{"compound": "HfPtPd2", "space_group": "P4/mmm", "method": "AM05", "mean density of states in a window of roughly ±0.4 eV centred on EF [states/eV per atom]": 0.341}
{"compound": "N2 Na1 Ta1", "space_group": "No. 122", "method": "HSE06", "theoretical largest energy gap near the Fermi level [eV]": 3.792, "theoretical energy separation between the highest filled and lowest empty states [eV]": 3.792}
{"compound": "Hf2 Ru1", "space_group": "No. 123", "system": "(110)-oriented surface, thickness t = 9.1 Å", "method": "HSE06", "remark": "doubtful: it includes the strain energy of another functional's geometry", "surface energy per unit area [J m⁻²]": 2.04}
{"compound": "Se1 Zr2", "space_group": "No. 194", "method": "LDA", "theoretical VBM–CBM gap [eV]": 0.00}
{"compound": "Au3 Sb2", "system": "slab cut parallel to the (0001) plane, ≈8 Å thick, Au → Ni substitution at the outermost Au sites", "method": "PBEsol+SOC", "workfunction [eV]": 4.42}
{"compound": "ordered CdS0.75Te0.25", "space_group": "No. 160", "system": "(11-20)-oriented surface, thickness t = 6.3 Å", "method": "HISS+SOC", "theoretical minimum direct energy gap [eV]": 2.618}
{"compound": "Al1 C1 Ti3", "space_group": "No. 12", "system": "Au_{Ti}, 1 in every 21 substituted", "method": "r2SCAN", "mean density of states in a window of roughly ±0.4 eV centred on EF [states/eV per atom]": 0.654}
{"compound": "Cd2 Hg2 S1 Te3", "space_group": "No. 160", "system": "(11-20)-oriented surface, thickness t = 9.0 Å", "method": "HSE06", "theoretical minimum direct energy gap [eV]": 1.698}